Simulation summary

* TaNiPd intermetallic (Cmcm): DFT-r2SCAN electronic DOS at the Fermi energy 0.61 per eV per atom
* Ba$_3$Pt$_2$Zn$_4$ intermetallic (C2/m): DFT-r2SCAN electronic DOS at the Fermi energy 0.67 per eV per atom
* Ru$_2$CrGa intermetallic (Fm$\bar{3}$m): DFT-r2SCAN electronic DOS at the Fermi energy 1.47 per eV per atom
* Ta$_3$VW intermetallic (C2/m): DFT-r2SCAN electronic DOS at the Fermi energy 0.81 per eV per atom
* LaMg$_5$Ga$_3$ intermetallic (Cmcm): DFT-r2SCAN electronic DOS at the Fermi energy 0.36 per eV per atom
* niobium beryllium boride (Nb$_2$BeB) (Amm2): DFT-r2SCAN electronic DOS at the Fermi energy 0.41 per eV per atom
* lutetium cobalt germanide (LuCo$_2$Ge$_2$) (I4/mmm): DFT-r2SCAN electronic DOS at the Fermi energy 0.35 per eV per atom
* calcium nickel zinc germanide (Ca$_2$NiZn$_3$Ge$_4$) (P$\bar{4}$m2): DFT-r2SCAN electronic DOS at the Fermi energy 0.38 per eV per atom
* bismuth sulfide (Bi$_8$S$_3$) (R$\bar{3}$m): r²SCAN+rVV10 electronic DOS at the Fermi energy 0.060 per eV per atom
* Sr$_2$CaGa intermetallic (I$\bar{4}$): DFT-r2SCAN electronic DOS at the Fermi energy 0.51 per eV per atom
* Nb$_2$VZn intermetallic (P4/mmm): DFT-r2SCAN electronic DOS at the Fermi energy 0.85 per eV per atom
* SrPdO2 (Cmme): DFT-r2SCAN electronic DOS at the Fermi energy 0.38 per eV per atom
* La3Al9Ge2 (Immm): DFT-r2SCAN electronic DOS at the Fermi energy 0.38 per eV per atom
* MgCoIrGa intermetallic (F$\bar{4}$3m): DFT-r2SCAN electronic DOS at the Fermi energy 0.24 per eV per atom
* Pd2CuZn5 (I4/mmm): DFT-r2SCAN electronic DOS at the Fermi energy 0.28 per eV per atom
* AgGa$_5$Sn intermetallic (P4/mmm): DFT-r2SCAN electronic DOS at the Fermi energy 0.42 per eV per atom
* AgAu$_{12}$Al$_6$ intermetallic (R$\bar{3}$): DFT-r2SCAN electronic DOS at the Fermi energy 0.27 per eV per atom
* TaNb$_3$Ga$_2$ intermetallic (Cmmm): DFT-r2SCAN electronic DOS at the Fermi energy 0.52 per eV per atom
* CaPdN (P42/mmc): DFT-r2SCAN electronic DOS at the Fermi energy 0.41 per eV per atom
* Sr3Pd4In7 (C2/m): DFT-r2SCAN electronic DOS at the Fermi energy 0.37 per eV per atom
* U3Ni4Si4 (Immm): DFT-r2SCAN electronic DOS at the Fermi energy 0.99 per eV per atom
* Ta2CuSi (Amm2): DFT-r2SCAN electronic DOS at the Fermi energy 0.39 per eV per atom
* Ba3Cu2Zn2Sb4 (P-3m1): r²SCAN+rVV10 electronic DOS at the Fermi energy 0.027 per eV per atom
* zirconium platinum copper silicide (Zr$_2$Pt$_3$CuSi$_4$) (P$\bar{4}$m2): DFT-r2SCAN electronic DOS at the Fermi energy 0.29 per eV per atom
* yttrium chromium boride (Y$_2$CrB$_6$) (Pbam): DFT-r2SCAN electronic DOS at the Fermi energy 0.23 per eV per atom
* Ca3Al5 (Cmcm): DFT-r2SCAN electronic DOS at the Fermi energy 0.28 per eV per atom
* calcium nickel aluminum phosphide (Ca$_2$Ni$_3$AlP$_4$) (P$\bar{4}$m2): DFT-r2SCAN electronic DOS at the Fermi energy 0.30 per eV per atom
* calcium iron iridium silicide (CaFeIrSi$_2$) (I$\bar{4}$m2): DFT-r2SCAN electronic DOS at the Fermi energy 0.38 per eV per atom
* La$_8$AgAl$_2$ intermetallic (Immm): DFT-r2SCAN electronic DOS at the Fermi energy 1.17 per eV per atom
* LaRh$_2$In$_5$ intermetallic (Immm): DFT-r2SCAN electronic DOS at the Fermi energy 0.45 per eV per atom
* Ni$_5$Zn$_4$Al intermetallic (P4/mmm): DFT-r2SCAN electronic DOS at the Fermi energy 0.37 per eV per atom
* NbNi$_4$In intermetallic (Cmcm): DFT-r2SCAN electronic DOS at the Fermi energy 0.28 per eV per atom